With HSE, we obtain for hafnium at the germanium position (HfGe) in alpha-quartz GeO₂ (P3₁21) (total spin moment of 1 μB in the +1 charge state and 0 μB in the 0 charge state) (remark: such values missed their lab check) an effective vibrational energy ħΩ of the charge +1 state along the +1/0 configuration coordinate of 25 meV, a Franck–Condon relaxation energy in charge state 0 after a vertical transition from charge state +1 of 1.34 eV, a mean number of phonons emitted (Huang–Rhys factor) on relaxing in charge state 0 from the charge +1 geometry of 33, an effective vibrational energy ħΩ of the charge 0 state along the +1/0 configuration coordinate of 35 meV and a FWHM at 0 K of the luminescence from electron capture by a centre of charge +1 of 0.58 eV.
With r²SCAN, we obtain for nitrogen at the oxygen position (NO) in anatase TiO₂ (I4₁/amd) (spin magnetic moments of 1 and 0 μB in charge states +6 and +5, respectively, metastable in charge state +5) (remark: it has rearranged away from the named sites; one charge is never the lowest (negative U); an unsure charge correction; such values missed their lab check) an effective vibrational energy ħΩ of the charge +6 state along the +6/+5 configuration coordinate of 45 meV, a Franck–Condon relaxation energy in charge state +5 after a vertical transition from charge state +6 of 1.60 eV, a mean number of phonons emitted (Huang–Rhys factor) on relaxing in charge state +5 from the charge +6 geometry of 28 and an effective vibrational energy ħΩ of the charge +5 state along the +6/+5 configuration coordinate of 53 meV.
Calculations on strontium at the hafnium position (SrHf) in ZrHfO₄ (Pc) (total spin moment of 1 μB in the +1 charge state and 0 μB in the 0 charge state) with r²SCAN (remark: the same atoms are lower as another defect; such values missed their lab check) yield an effective vibrational energy ħΩ of the charge +1 state along the +1/0 configuration coordinate of 28 meV, a Franck–Condon relaxation energy in charge state 0 after a vertical transition from charge state +1 of 1.24 eV, a mean number of phonons emitted (Huang–Rhys factor) on relaxing in charge state 0 from the charge +1 geometry of 33, an effective vibrational energy ħΩ of the charge 0 state along the +1/0 configuration coordinate of 32 meV and a FWHM at 0 K of the luminescence from electron capture by a centre of charge +1 of 0.59 eV.
With DD-r2SCAN, we obtain for the scandium–lithium complex (ScGa–LiGa) in wurtzite GaN (P6₃mc) (total spin moment of 3 μB in the +1 charge state and 2 μB in the 0 charge state) (remark: the same atoms are lower as another defect; the spin is unsure; such values missed their lab check) an effective vibrational energy ħΩ of the charge +1 state along the +1/0 configuration coordinate of 34 meV, a Franck–Condon relaxation energy in charge state 0 after a vertical transition from charge state +1 of 0.71 eV, a mean number of phonons emitted (Huang–Rhys factor) on relaxing in charge state 0 from the charge +1 geometry of 16, an effective vibrational energy ħΩ of the charge 0 state along the +1/0 configuration coordinate of 40 meV and a FWHM at 0 K of the luminescence from electron capture by a centre of charge +1 of 0.38 eV.
Calculations on selenium at the oxygen position (SeO) in beta-Ga₂O₃ (C2/m) (at the O site with 3 Ga neighbors (average distance 1.91 Å), spin moment 1 μB in the +3 charge state and 0 μB in the +2 charge state) with r²SCAN (remark: one charge is never the lowest (negative U); such values missed their lab check) yield an effective vibrational energy ħΩ of the charge +3 state along the +3/+2 configuration coordinate of 20 meV, a Franck–Condon relaxation energy in charge state +2 after a vertical transition from charge state +3 of 1.10 eV, a mean number of phonons emitted (Huang–Rhys factor) on relaxing in charge state +2 from the charge +3 geometry of 37, an effective vibrational energy ħΩ of the charge +2 state along the +3/+2 configuration coordinate of 24 meV and a FWHM at 0 K of the luminescence from electron capture by a centre of charge +3 of 0.49 eV.
Calculations on copper at the cadmium position (CuCd) in zinc-blende CdTe (F4̄3m) (total spin moment of 1 μB in the 0 charge state and 0 μB in the -1 charge state) with HISS (remark: such values missed their lab check) yield an effective vibrational energy ħΩ of the charge 0 state along the 0/-1 configuration coordinate of 8 meV, a Franck–Condon relaxation energy in charge state -1 after a vertical transition from charge state 0 of 0.14 eV, a mean number of phonons emitted (Huang–Rhys factor) on relaxing in charge state -1 from the charge 0 geometry of 12, an effective vibrational energy ħΩ of the charge -1 state along the 0/-1 configuration coordinate of 10 meV and a FWHM at 0 K of the luminescence from electron capture by a centre of charge 0 of 0.10 eV.
Calculations on the vacancy–carbon complex (VAs–CAs) in zinc-blende GaAs (total spin moment of 1 μB in the +1 charge state and 0 μB in the 0 charge state) with r²SCAN (remark: one charge is never the lowest (negative U); one vibration describes it poorly; one charge would lose its carrier to a band; such values missed their lab check) yield an effective vibrational energy ħΩ of the charge +1 state along the +1/0 configuration coordinate of 9 meV, a mean number of phonons emitted (Huang–Rhys factor) on relaxing in charge state 0 from the charge +1 geometry of 52, an effective vibrational energy ħΩ of the charge 0 state along the +1/0 configuration coordinate of 12 meV and a FWHM at 0 K of the luminescence from electron capture by a centre of charge +1 of 0.13 eV.
Calculations on iridium at the zirconium position (IrZr) in monoclinic ZrO₂ (P2₁/c) (total spin moment of 4 μB in the +3 charge state and 3 μB in the +2 charge state) with HSE (remark: the spin is unsure; such values missed their lab check) yield an effective vibrational energy ħΩ of the charge +3 state along the +3/+2 configuration coordinate of 33 meV, a Franck–Condon relaxation energy in charge state +2 after a vertical transition from charge state +3 of 1.19 eV, a mean number of phonons emitted (Huang–Rhys factor) on relaxing in charge state +2 from the charge +3 geometry of 28, an effective vibrational energy ħΩ of the charge +2 state along the +3/+2 configuration coordinate of 37 meV and a FWHM at 0 K of the luminescence from electron capture by a centre of charge +3 of 0.55 eV.